First-principles data

Within DFT-r2SCAN, a Ga atom (bonded to 4 O; 2.68 Å from the defect) at an O vacancy holding two H (charge +2; as one H on metal and a hydroxyl; the missing O was bonded to 2 Ga and 1 Zn; nearest metals Ga at 1.8 Å, Zn at 2.0 Å, Ga at 2.7 Å, Zn at 3.1 Å and Zn at 3.6 Å) in low-density a-InGaZnO4 (ρ = 5.24 g/cm³) (remark: not checked against measurements; a learned potential made the glass; without the cell's charged background, about 0.2 eV higher per unit of positive charge; with the core hole its sign may differ) is found to have an initial-state Ga 1s core-level shift (CLS) from the mean Ga binding energy in the defect-free film of 0.54 eV and a Ga 1s binding energy shift in the initial-state approximation, relative to the same atom without the defect of 0.52 eV.

Within DFT-r2SCAN, a Ga atom (bonded to 5 O; 3.90 Å from the defect) at interstitial H (charge -1; as a hydroxyl; nearest metals Ga at 2.3 Å, Ga at 2.5 Å, Ga at 2.6 Å, Ga at 2.9 Å and Ga at 3.2 Å) in glassy Ga2O3 (remark: not checked against measurements; a learned potential made the glass; metals trap two of the electrons, and in HSE06 such forms are almost never as stable as charge +1; includes a lasting rearrangement of the glass; without the cell's charged background, about 0.2 eV higher per unit of positive charge; with the core hole its sign may differ) is found to have an initial-state Ga 1s core-level shift (CLS) from the mean Ga binding energy in the defect-free film of -0.45 eV and a Ga 1s binding energy shift in the initial-state approximation, relative to the same atom without the defect of -0.28 eV.

Within DFT-r2SCAN, a Ga atom (neighbours O at 1.86, 1.87, 1.91, 1.92 and 2.18 Å; nearest metal Zn at 2.85 Å; 2.5 Å from the defect) at interstitial H (charge +1; as a hydroxyl; nearest metals Zn at 2.4 Å, Ga at 2.5 Å, In at 2.6 Å, In at 2.7 Å and In at 2.7 Å) in amorphous In-Ga-Zn oxide (In:Ga:Zn = 2:1:1) (remark: not checked against measurements; a learned potential made the glass; without the cell's charged background, about 0.2 eV higher per unit of positive charge; with the core hole its sign may differ) is found to have an initial-state Ga 1s core-level shift (CLS) from the mean Ga binding energy in the defect-free film of 0.14 eV and a Ga 1s binding energy shift in the initial-state approximation, relative to the same atom without the defect of 0.37 eV.

A Ga atom (bonded to 4 O; to 5 O without the defect; 2.12 Å from the defect) at an O vacancy holding one H (charge +1; as H on metal; the missing O was bonded to 3 Ga; nearest metals Ga at 1.8 Å, Ga at 2.0 Å, Ga at 2.1 Å, Ga at 2.8 Å and Ga at 3.4 Å) in non-crystalline In–Ga–Zn oxide with [In]:[Ga]:[Zn] = 1:4:1 was studied in DFT-r2SCAN (remark: not checked against measurements; a learned potential made the glass; without the cell's charged background, about 0.2 eV higher per unit of positive charge; with the core hole its sign may differ), where its initial-state Ga 1s core-level shift (CLS) from the mean Ga binding energy in the defect-free film equals 0.66 eV and its Ga 1s binding energy shift in the initial-state approximation, relative to the same atom without the defect equals 0.55 eV.

A Ga atom (bonded to 4 O; 3.13 Å from the defect) at interstitial H (charge -1; as a hydroxyl; nearest metals Ga at 2.4 Å, Zn at 2.6 Å, In at 3.0 Å, Ga at 3.1 Å and Zn at 3.3 Å) in non-crystalline In–Ga–Zn oxide with [In]:[Ga]:[Zn] = 1:3:2 was studied in DFT-r2SCAN (remark: not checked against measurements; a learned potential made the glass; metals trap two of the electrons, and in HSE06 such forms are almost never as stable as charge +1; includes a lasting rearrangement of the glass; without the cell's charged background, about 0.2 eV higher per unit of positive charge; with the core hole its sign may differ), where its initial-state Ga 1s core-level shift (CLS) from the mean Ga binding energy in the defect-free film equals 0.07 eV and its Ga 1s binding energy shift in the initial-state approximation, relative to the same atom without the defect equals 0.32 eV.

A Ga atom (neighbours O at 1.85, 1.86 and 1.86 Å; H at 1.58 Å; nearest metal Zn at 2.89 Å; 1.58 Å from the defect) at interstitial H (charge -1; as H on metal; nearest metals Ga at 1.6 Å, Zn at 2.1 Å, Zn at 3.0 Å, In at 3.2 Å and Zn at 3.3 Å) in non-crystalline In–Ga–Zn oxide with [In]:[Ga]:[Zn] = 1:1:2 was studied in DFT-r2SCAN (remark: not checked against measurements; a learned potential made the glass; usually not the lowest form at this charge; includes a lasting rearrangement of the glass; without the cell's charged background, about 0.2 eV higher per unit of positive charge; with the core hole its sign may differ), where its initial-state Ga 1s core-level shift (CLS) from the mean Ga binding energy in the defect-free film equals 0.07 eV and its Ga 1s binding energy shift in the initial-state approximation, relative to the same atom without the defect equals 0.35 eV.

Within DFT-r2SCAN, a Ga atom (bonded to 4 O; 3.32 Å from the defect) at interstitial H (charge +1; as a hydroxyl; nearest metals In at 2.7 Å, In at 2.8 Å, In at 2.9 Å, In at 2.9 Å and In at 3.0 Å) in non-crystalline In–Ga–Zn oxide with [In]:[Ga]:[Zn] = 2:3:1 (remark: not checked against measurements; a learned potential made the glass; without the cell's charged background, about 0.2 eV higher per unit of positive charge; with the core hole its sign may differ) is found to have an initial-state Ga 1s core-level shift (CLS) from the mean Ga binding energy in the defect-free film of -0.03 eV and a Ga 1s binding energy shift in the initial-state approximation, relative to the same atom without the defect of 0.09 eV.

Within DFT-r2SCAN, a Ga atom (bonded to 4 O; 3.06 Å from the defect) at interstitial H (charge -1; as a hydroxyl; nearest metals Zn at 2.4 Å, Ga at 2.4 Å, Ga at 2.9 Å, Ga at 3.1 Å and Ga at 3.6 Å) in amorphous ternary oxide containing gallium and zinc in a mole ratio of 5 to 1 (remark: not checked against measurements; a learned potential made the glass; metals trap two of the electrons, and in HSE06 such forms are almost never as stable as charge +1; includes a lasting rearrangement of the glass; without the cell's charged background, about 0.2 eV higher per unit of positive charge; with the core hole its sign may differ) is found to have an initial-state Ga 1s core-level shift (CLS) from the mean Ga binding energy in the defect-free film of 0.04 eV and a Ga 1s binding energy shift in the initial-state approximation, relative to the same atom without the defect of 0.03 eV.